With HSE06-D3(BJ)//r2SCAN+rVV10, we obtain for the etch reaction ZrF4(s) + 2 H(Me2amd)(g) → ZrF2(Me2amd)2(g) + 2 HF(g) (Me2amd = N,N'-dimethylacetamidinate) of bulk ZrF4 [C2/c] (remark: only r2SCAN+rVV10 has a lab check's verdict) an overall reaction energy per atom removed of 2.99 eV. With transition-state theory on rev-vdW-DF2//r2SCAN+rVV10, we obtain for MoO2Cl2 adsorbed on a full inhibitor layer of benzoic acid (bound by PhCOOH + NH2* → C7H5O2* + NH3; 4.3 per nm²), less one molecule per cell, on a-Si3N4 with 4.3 NH2/nm² and 4.3 NH/nm² (1.16 nm² cell, gas at 10 Pa) (remark: not checked against measurements; one patch of a glass that a learned potential made; the slab has a lower form; with estimated vibrations) a log10 of the equilibrium fractional coverage by the intact molecule, ignoring reactions (400 °C) of -9.5. Calculations on an O atom (neighbours Zn at 1.99 Å (which has 4 O), In at 2.17 Å (5 O), In at 2.28 Å (6 O), In at 2.38 Å (6 O); 2.6 Å from the defect) at an O vacancy (charge +2; the missing O was bonded to 3 In; nearest metals In at 2.4 Å, In at 2.6 Å, In at 2.9 Å, In at 2.9 Å and Zn at 3.2 Å) in amorphous mixed oxide of indium, gallium and zinc in the atomic proportions 10:1:1 with HSE06 ΔSCF on r2SCAN geometries (remark: not checked against measurements; a learned potential made the glass; without the cell's charged background, about 0.2 eV higher per unit of positive charge) yield a core-level O 1s binding-energy shift (relative to its element's mean in the defect-free film) of 0.44 eV. With ωB97X-D3(BJ), we obtain for gaseous MgCpBr⁻ (doublet, anion of: bromo(cyclopentadienyl)magnesium) a zero-point energy of 2.284 eV. With rev-vdW-DF2, we obtain for atomic C adsorbed on Al/Ni-terminated NiAl(110) precovered with 4.3 CO per nm² (0.94 nm² cell) (remark: this method missed its lab check on clean surfaces) a formation energy (against CH4(g) and H2(g)) of 2.26 eV and a change in adsorption energy from the clean surface (positive if weaker) of 0.25 eV. With PBEsol ΔSCF on r2SCAN+rVV10 geometries, we obtain for a C atom (bonded to H, N and C) of intact adsorbed pyridine on Mo(110) (clean surface) (coverage 0.89 per nm²) (remark: not checked against measurements) a core-level C 1s binding-energy shift (relative to C bonded to H, N and C in gaseous pyridine, after adding the adsorbate-free surface's work function) of -1.43 eV. With r2SCAN+rVV10, we obtain for a single Bi adatom on Ir(111) a distance to the nearest Ir atom (at the easiest hop's saddle) of 2.64 Å, a height above the clean surface's outermost atom (at the easiest hop's saddle) of 2.24 Å, a Bader charge (at the easiest hop's saddle) of 0.60 e and a magnitude of its Hirshfeld spin moment (at the easiest hop's saddle) of 0.00 μB. With DD-PBE0, we obtain for O_i defect in amorphous In-Ga-Zn oxide, cation ratio In:Ga:Zn = 2:1:3 (at a site where it rests at charge 0 as a peroxide ion, with O bonded to Zn at 1.99 Å, Zn at 2.01 Å, Zn at 2.41 Å, and O bonded to Zn at 2.05 Å, Zn at 2.18 Å, In at 2.27 Å, Fermi level at the conduction band minimum, against ½O2) (remark: a learned potential made the glass; not checked against measurements, and a related check on crystals missed; one site in one model; includes a lasting rearrangement of the glass) a formation energy (charge 0) of 0.86 eV and a formation energy (charge -2) of -0.89 eV. Calculations on RbGa7 [R-3m] (r2SCAN structure) with LAK + Boltzmann transport with a constant relaxation time (remark: the same calculation in r2SCAN missed its lab check on Hall coefficients for a constant mean free path; a component's sign depends on the scattering that is assumed; so anisotropic that a polycrystal's value can lie far from the mean) yield an ordinary weak-field Hall coefficient at 295 K (negative if electron-like) (field along a) of -37.3 ×10⁻¹⁰ m³/C, an ordinary weak-field Hall coefficient at 295 K (negative if electron-like) (field along c) of 33.6 ×10⁻¹⁰ m³/C and an ordinary weak-field Hall coefficient at 295 K (negative if electron-like) (averaged over directions) of -13.7 ×10⁻¹⁰ m³/C. With r2SCAN (VASP), we obtain for substitutional Zn on the Al site at the (111) intrinsic stacking fault in Al [Fm-3m] (remark: not checked against measurements) a segregation energy (on the site nearest the fault plane, negative if bound) of 0.007 eV and a segregation energy (on the lowest site near the fault, negative if bound) of -0.005 eV. Calculations on gaseous Sn(iPr)⁻ (triplet, anion of: isopropyltin) with ωB97X-D3(BJ) yield a Sn-C distance (center to ligand) of 2.256 Å. With r2SCAN, we obtain for a Zn atom (bonded to 3 O and 1 H; to 4 O without the defect; 2.24 Å from the defect) at an O vacancy holding one H (charge -1; as H on metal; the missing O was bonded to 1 Ga and 2 Zn; nearest metals Ga at 1.8 Å, Zn at 2.3 Å, Zn at 2.7 Å, In at 3.1 Å and Ga at 3.8 Å) in amorphous InGaZnO4 of low density (4.75 g/cm³) (remark: such values missed their lab check; a learned potential made the glass; metals trap two of the electrons, and in HSE06 such forms are almost never as stable as charge +1) a quadrupole coupling C_Q of ⁶⁷Zn of 47.7 MHz and a field-gradient asymmetry η of 0.61. Calculations on adsorbed O atom on O-precovered Ru(10-15), precoverage 8.9 × 10¹⁴ cm⁻² (1.35 nm² cell) with rev-vdW-DF2 (remark: the layer rearranges into a higher form than its reference, and a lower one may exist; the search may have missed a lower arrangement of the layer) yield a shortest bond from adsorbate O to surface Ru of 1.97 Å. With LDA + Landauer transport, we obtain for Mn substituted for Si at the (011) twin boundary in TiSi2 (C54 structure) (3.53 solute atoms per nm², with a the shortest axis and c the longest) (remark: the same calculation in r2SCAN missed its lab check on pure metals' clean boundaries; what a magnetic solute adds depends strongly on the functional; the functionals differ on the solute's moment; may not be converged) a specific resistance of one spin channel alone (spin up) of 4.04 fΩ m² and a specific resistance of one spin channel alone (spin down) of 3.48 fΩ m². With PBEsol, we obtain for Zr-doped t-HfO2 (P42/nmc) at 25% of cation sites, with dopants filling successive neighbouring cation planes perpendicular to the polar-phase b axis (stress-free, Hf24Zr8O64 cell) (remark: the same calculation in r2SCAN+rVV10 missed its lab check) an energy relative to the polar Pca21 phase of 63.0 meV per formula unit. Calculations on a polar o-phase (Pca21) Hf0.5Zr0.5O2 (001) layer between two grounded Si-terminated CoSi2 (001) contacts (12 cation planes thick, ordered alloy, fluorite-type CoSi2 strained to fit the film, abrupt single-domain model, polarization counted from cubic fluorite, planes counted from the interface that the polarization points away from) with r2SCAN+rVV10 (remark: not checked against measurements; the electrode is strained by up to 5.1%) yield a mean cation Bader charge in cation plane 7 of 2.67 e, a mean cation Bader charge in cation plane 8 of 2.67 e, a mean cation Bader charge in cation plane 9 of 2.67 e, a mean cation Bader charge in cation plane 10 of 2.67 e, a mean cation Bader charge in cation plane 11 of 2.66 e and a mean cation Bader charge in cation plane 12 of 2.30 e.